At the MACE-MPA-0 (machine-learned potential) level, Zr2Tl (I4/mmm) shows a formation energy of -0.08 eV/atom.

At the r2SCAN meta-GGA level, InGa2B2P5 (R3m) (remark: without LO-TO splitting) shows a highest zone-center phonon frequency of 732 cm-1.

At the r2SCAN meta-GGA level, C11b Cr2Al (+1.6% biaxial strain in the (110) plane, other dimensions held) shows a mean distance to the nearest neighbour of 2.451 Å, a shortest distance from Al to its first shell of neighbours of 2.636 Å and a longest distance from Al to its first shell of neighbours of 2.952 Å.

At the r2SCAN meta-GGA level, W2IrNi (Pmmm) shows a volume of 14.1 Å³/atom.

At the PET-OMAD-S (machine-learned potential) level, AlGaPN (I-4m2) shows a formation energy of 0.02 eV/atom.

According to optB88-vdW, Ti2Sn3S10 (P-3m1) (remark: doubtful: it includes the strain energy of another functional's geometry) has a formation energy of -0.89 eV/atom.

At the PET-OMAD-S (machine-learned potential) level, ZrMo5 (Cmmm) shows a lowest optical phonon at the zone centre (negative if imaginary) of 173.9 cm⁻¹.

At the HSE06 hybrid DFT level, AuAlS2 (P2/c) (+2.25% uniaxial strain along [001]) shows a theoretical band gap of 1.50 eV.